hybrid DFT (HSE06) gives AuNCO [Pm] (on the lattice of AgNCO) a calculated band-gap energy of 1.09 eV.
mBEEF gives Sc<sub>6</sub>Zn<sub>6</sub>SnPb<sub>2</sub> [C2/m] a calculated band-gap energy of 0.00 eV.
evGW@r²SCAN gives Li8SnSiO8 [Amm2] a calculated band-gap energy of 7.26 eV.
DFT (PBEsol) gives Pt<sub>3</sub>Cu<sub>4</sub> [R3m] (lattice parameters set to Ni<sub>3</sub>Cu<sub>4</sub> values) a calculated band-gap energy of 0.00 eV.
ωB97X gives C<sub>4</sub>H<sub>10</sub>Cl<sub>2</sub>N<sub>10</sub>Zn [C2/c] (+1.2% (001) biaxial strain) a calculated band-gap energy of 10.55 eV.
B3LYP gives AgGaP<sub>2</sub>Se<sub>6</sub> [P-31c] a calculated band-gap energy of 1.78 eV. When AgGaP2Se6 (α, orthorhombic, Pbca) is measured, the band gap is 2.6 eV.
DFT (LDA) predicts that BaBi<sub>2</sub>Sc<sub>2</sub>O<sub>7</sub> [R32] has a calculated band-gap energy of 3.52 eV.
PBEsol+DMFT predicts that VAu<sub>4</sub> [C2/m] (+3% (100) biaxial strain) has a calculated band-gap energy of 0.00 eV.